| Crystal | Symmetry | Functional | μ_orb of Hf (spins ∥ a) [μB] | μ_orb of Zr (spins ∥ a) [μB] | μ_orb of Co (spins ∥ a) [μB] | μ_orb of Ni (spins ∥ a) [μB] |
|---|---|---|---|---|---|---|
| NiCoZrHf | No. 216 | r2SCAN + SOC | -0.008 | -0.015 | 0.059 | 0.034 |